LaPd3Se4 (Pm-3n), +1.5% isotropic strain within the (110) plane / PET-MAD-S 1.6 (machine-learned potential) / strain-induced change in total energy 3.677 meV atom⁻¹ / direction-averaged in-plane stress σ_ip (positive for tension) 1.655 GPa
Si3Ge2Sn (P3m1), +1.5% uniaxial strain along [1-100] / GFN1-xTB (tight binding) / strain-induced change in total energy 1.257 meV atom⁻¹ / uniaxial stress (tension positive) 1.194 GPa
Ti2Ru3RhAl2 (P4/mmm), +1% isotropic strain within the (001) plane / PET-OMAD-S (machine-learned potential) / strain-induced change in total energy 3.341 meV atom⁻¹ / direction-averaged in-plane stress σ_ip (positive for tension) 3.874 GPa
Ge3Si2 (R3m), -2.4% isotropic strain within the (0001) plane / GFN1-xTB (tight binding) / strain-induced change in total energy 13.96 meV atom⁻¹ / direction-averaged in-plane stress σ_ip (positive for tension) -4.084 GPa
Ga4P3N (Cm), +2.4% isotropic strain within the (010) plane / SevenNet-l3i5 (machine-learned potential) / strain-induced change in total energy 9.220 meV atom⁻¹ / direction-averaged in-plane stress σ_ip (positive for tension) 3.270 GPa
Al4P3Sb (R3m), uniaxial strain ε = +2% along [0001] / GFN1-xTB (tight binding) / strain-induced change in total energy 3.201 meV atom⁻¹ / uniaxial stress (tension positive) 2.315 GPa
Ge3Si (Pmn2_1), under uniaxial strain of +1.5% in the [001] direction, other dimensions fixed / Tersoff (force field) / strain-induced change in total energy 2.423 meV atom⁻¹ / uniaxial stress (tension positive) 2.345 GPa
NbMo2ReS8, 2D form, biaxial strain ε_∥ = +1% / PET-OMAD-S (machine-learned potential) / strain-induced change in total energy 2.638 meV atom⁻¹ / mean in-plane 2D stress (positive = tensile) 1.439 N/m
LaCu4Ni (Cmmm), -1% isotropic strain within the (001) plane / CHGNet 0.3.0 (machine-learned potential) / strain-induced change in total energy 1.303 meV atom⁻¹ / direction-averaged in-plane stress σ_ip (positive for tension) -1.421 GPa
HfZrO4 (HZO) (P-4m2), -1.6% isotropic strain within the (110) plane / GGA-PBE / strain-induced change in total energy 7.643 meV atom⁻¹ / direction-averaged in-plane stress σ_ip (positive for tension) -6.682 GPa
NaLiFe2P2 (P4mm), -0.5% isotropic strain within the (001) plane / PET-MAD-S 1.6 (machine-learned potential) / strain-induced change in total energy 0.398 meV atom⁻¹ / direction-averaged in-plane stress σ_ip (positive for tension) -0.828 GPa
LiCuZr4Sb6 (I-42m), uniaxial strain ε = -1% along [110] / PET-OMat-S (machine-learned potential) / strain-induced change in total energy 0.437 meV atom⁻¹ / uniaxial stress (tension positive) -0.561 GPa
K5CuSb2 (R-3m), -2.4% isotropic strain within the (0001) plane / GGA-PBEsol / strain-induced change in total energy 6.024 meV atom⁻¹ / direction-averaged in-plane stress σ_ip (positive for tension) -1.212 GPa
Li2Pt7Pd7 (Cm), -0.8% isotropic strain within the (010) plane / PET-OMat-S (machine-learned potential) / strain-induced change in total energy 1.583 meV atom⁻¹ / direction-averaged in-plane stress σ_ip (positive for tension) -2.159 GPa
LuYIn4Ga2 (Pmm2), +2% isotropic strain within the (001) plane / SevenNet-0 (machine-learned potential) / strain-induced change in total energy 1.720 meV atom⁻¹ / direction-averaged in-plane stress σ_ip (positive for tension) 0.620 GPa
Sn2Si3Ge5 (I-4m2), -2.4% isotropic strain within the (001) plane / GGA-PBEsol (remark: doubtful) / strain-induced change in total energy 11.09 meV atom⁻¹
cesium hexaiodostannate(IV) double perovskite, +0.5% isotropic strain within the (110) plane / MACE-MPA-0 (machine-learned potential) / strain-induced change in total energy 0.111 meV atom⁻¹ / direction-averaged in-plane stress σ_ip (positive for tension) 0.073 GPa
RuB4 (ruthenium tetraboride) (Pnnm), uniaxial strain ε = -2.4% along [100] / PET-OMAD-S (machine-learned potential) / strain-induced change in total energy 3.866 meV atom⁻¹ / uniaxial stress (tension positive) -5.926 GPa
IrCoSi2 (P21), +1.2% biaxial strain in the (001) plane / GGA-PBEsol / strain-induced change in total energy 3.297 meV atom⁻¹ / direction-averaged in-plane stress σ_ip (positive for tension) 3.727 GPa
In5AlP4As2 (P3m1), -2% biaxial strain in the (0001) plane / MACE-MPA-0 (machine-learned potential) / strain-induced change in total energy 9.267 meV atom⁻¹ / direction-averaged in-plane stress σ_ip (positive for tension) -2.877 GPa
Cu4OS (P-43m), -2% uniaxial strain along [111] / PBE+D3(BJ) / strain-induced change in total energy -0.051 meV atom⁻¹ / uniaxial stress (tension positive) 0.044 GPa
GaInPSb (R3m), uniaxial strain ε = -0.8% along [0001] / rev-vdW-DF2 / strain-induced change in total energy 0.594 meV atom⁻¹ / uniaxial stress (tension positive) -0.744 GPa
Sn3SiC4 (P-43m), +1.5% biaxial strain in the (001) plane / GGA-PBE / strain-induced change in total energy 4.849 meV atom⁻¹ / direction-averaged in-plane stress σ_ip (positive for tension) 3.535 GPa
MgZnPI, 2D form, +2% in-plane uniaxial strain perpendicular to the shortest lattice vector / MACE-MPA-0+D3(BJ) (machine-learned potential) / strain-induced change in total energy 1.420 meV atom⁻¹ / uniaxial stress (tension positive) 0.822 N/m